Simulation summary

[r²SCAN] orthorhombic MgPbTi₂O₆ in Pmm2: calculated smallest direct gap = 3.313 eV
[HSE] tetragonal Ti₂PbO₂ in I4/mmm (remark: doubtful: the cell isn't fully relaxed): magnetic moment = 0.38 μB/atom
[r2SCAN+D3(BJ)] rhombohedral YTlSe₃ in R3m: hole mass (harmonic mean over directions) = 0.532 m_e
[optB88-vdW] ScAl5N6 in P3m1, -1.5% biaxial strain in the (0001) plane: calculated band gap = 2.94 eV